DFT results

a neutral Mn atom interacting with a neutral Au atom in vacuum (lowest electronic state found, spin-unrestricted) was studied in scalar-relativistic r2SCAN, where its difference between the numbers of majority- and minority-spin electrons at 0.3 Å equals 0.00, its difference between the numbers of majority- and minority-spin electrons at 0.35 Å equals 0.00, its difference between the numbers of majority- and minority-spin electrons at 0.4 Å equals 0.00, its difference between the numbers of majority- and minority-spin electrons at 0.45 Å equals 0.00, its difference between the numbers of majority- and minority-spin electrons at 0.5 Å equals 2 and its difference between the numbers of majority- and minority-spin electrons at 0.7 Å equals 2. Within scalar-relativistic r2SCAN, a neutral Cs atom interacting with a neutral Ir atom in vacuum (lowest electronic state found, spin-unrestricted) is found to have a difference between the numbers of majority- and minority-spin electrons at 0.9 Å of 2, a difference between the numbers of majority- and minority-spin electrons at 1 Å of 0.00, a difference between the numbers of majority- and minority-spin electrons at 1.1 Å of 0.00, a difference between the numbers of majority- and minority-spin electrons at 1.2 Å of 0.00, a difference between the numbers of majority- and minority-spin electrons at 1.3 Å of 0.00 and a difference between the numbers of majority- and minority-spin electrons at 1.4 Å of 0.00. an isolated pair of neutral Na and Sr atoms (lowest electronic state found, spin-unrestricted) was studied in scalar-relativistic PBE0 (remark: unlike r2SCAN's), where its difference between the numbers of majority- and minority-spin electrons at 0.8 Å equals 1. Within scalar-relativistic r2SCAN, a neutral Br atom interacting with a neutral W atom in vacuum (lowest electronic state found, spin-unrestricted) is found to have a difference between the numbers of majority- and minority-spin electrons at 0.8 Å of 1, a difference between the numbers of majority- and minority-spin electrons at 0.9 Å of 1, a difference between the numbers of majority- and minority-spin electrons at 1 Å of 1, a difference between the numbers of majority- and minority-spin electrons at 1.1 Å of 1, a difference between the numbers of majority- and minority-spin electrons at 1.2 Å of 1 and a difference between the numbers of majority- and minority-spin electrons at 1.3 Å of 1. Within scalar-relativistic r2SCAN, a neutral As atom interacting with a neutral Cd atom in vacuum (lowest electronic state found, spin-unrestricted) is found to have a difference between the numbers of majority- and minority-spin electrons at 0.8 Å of 1, a difference between the numbers of majority- and minority-spin electrons at 0.9 Å of 1, a difference between the numbers of majority- and minority-spin electrons at 1 Å of 1, a difference between the numbers of majority- and minority-spin electrons at 1.1 Å of 1, a difference between the numbers of majority- and minority-spin electrons at 1.2 Å of 1 and a difference between the numbers of majority- and minority-spin electrons at 1.3 Å of 1. Within scalar-relativistic Hartree-Fock, a neutral Si atom interacting with a neutral Rb atom in vacuum (lowest electronic state found, spin-unrestricted) (remark: unlike r2SCAN's) is found to have a difference between the numbers of majority- and minority-spin electrons at 0.7 Å of 5 and a difference between the numbers of majority- and minority-spin electrons at 0.8 Å of 5. Within scalar-relativistic Hartree-Fock, a neutral B atom interacting with a neutral F atom in vacuum (lowest electronic state found, spin-unrestricted) (remark: unlike r2SCAN's) is found to have a difference between the numbers of majority- and minority-spin electrons at 0.2 Å of 2 and a difference between the numbers of majority- and minority-spin electrons at 0.4 Å of 2. Within scalar-relativistic PBE0, a neutral Na atom interacting with a neutral Pd atom in vacuum (lowest electronic state found, spin-unrestricted) (remark: unlike r2SCAN's) is found to have a difference between the numbers of majority- and minority-spin electrons at 0.6 Å of 3. a neutral C atom interacting with a neutral Ar atom in vacuum (lowest electronic state found, spin-unrestricted) was studied in scalar-relativistic r2SCAN, where its difference between the numbers of majority- and minority-spin electrons at 0.35 Å equals 0.00, its difference between the numbers of majority- and minority-spin electrons at 0.4 Å equals 0.00, its difference between the numbers of majority- and minority-spin electrons at 0.45 Å equals 0.00, its difference between the numbers of majority- and minority-spin electrons at 0.5 Å equals 0.00, its difference between the numbers of majority- and minority-spin electrons at 0.6 Å equals 2 and its difference between the numbers of majority- and minority-spin electrons at 0.7 Å equals 2. Within scalar-relativistic Hartree-Fock, a neutral Ar atom interacting with a neutral Nb atom in vacuum (lowest electronic state found, spin-unrestricted) (remark: unlike r2SCAN's) is found to have a difference between the numbers of majority- and minority-spin electrons at 0.3 Å of 5, a difference between the numbers of majority- and minority-spin electrons at 0.4 Å of 3, a difference between the numbers of majority- and minority-spin electrons at 0.45 Å of 3, a difference between the numbers of majority- and minority-spin electrons at 0.7 Å of 3, a difference between the numbers of majority- and minority-spin electrons at 1 Å of 3 and a difference between the numbers of majority- and minority-spin electrons at 1.3 Å of 5. Within scalar-relativistic LDA, an isolated pair of neutral Si and Pd atoms (lowest electronic state found, spin-unrestricted) (remark: unlike r2SCAN's) is found to have a difference between the numbers of majority- and minority-spin electrons at 0.5 Å of 0.00, a difference between the numbers of majority- and minority-spin electrons at 0.7 Å of 0.00 and a difference between the numbers of majority- and minority-spin electrons at 1.3 Å of 0.00. Within scalar-relativistic CCSD(T), a neutral Ti atom interacting with a neutral Kr atom in vacuum (lowest electronic state found, spin-unrestricted) (remark: unlike r2SCAN's) is found to have a difference between the numbers of majority- and minority-spin electrons at 2.6 Å of 2, a difference between the numbers of majority- and minority-spin electrons at 2.8 Å of 2 and a difference between the numbers of majority- and minority-spin electrons at 3 Å of 2. Within scalar-relativistic r2SCAN, a neutral F atom interacting with a neutral In atom in vacuum (lowest electronic state found, spin-unrestricted) is found to have a difference between the numbers of majority- and minority-spin electrons at 0.2 Å of 2, a difference between the numbers of majority- and minority-spin electrons at 0.25 Å of 2, a difference between the numbers of majority- and minority-spin electrons at 0.3 Å of 2, a difference between the numbers of majority- and minority-spin electrons at 0.35 Å of 2, a difference between the numbers of majority- and minority-spin electrons at 0.4 Å of 2 and a difference between the numbers of majority- and minority-spin electrons at 0.45 Å of 2. a neutral Zn atom interacting with a neutral Pd atom in vacuum (lowest electronic state found, spin-unrestricted) was studied in scalar-relativistic ωB97M-V (remark: unlike r2SCAN's), where its difference between the numbers of majority- and minority-spin electrons at 0.3 Å equals 2. a neutral V atom interacting with a neutral Ga atom in vacuum (lowest electronic state found, spin-unrestricted) was studied in scalar-relativistic r2SCAN, where its difference between the numbers of majority- and minority-spin electrons at 0.25 Å equals 2, its difference between the numbers of majority- and minority-spin electrons at 0.3 Å equals 2, its difference between the numbers of majority- and minority-spin electrons at 0.35 Å equals 2, its difference between the numbers of majority- and minority-spin electrons at 0.4 Å equals 2, its difference between the numbers of majority- and minority-spin electrons at 0.45 Å equals 2 and its difference between the numbers of majority- and minority-spin electrons at 0.5 Å equals 2. a neutral Sc atom interacting with a neutral La atom in vacuum (lowest electronic state found, spin-unrestricted) was studied in scalar-relativistic r2SCAN (remark: spin-contaminated, so the true ground state's may differ), where its difference between the numbers of majority- and minority-spin electrons at 0.3 Å equals 0.00.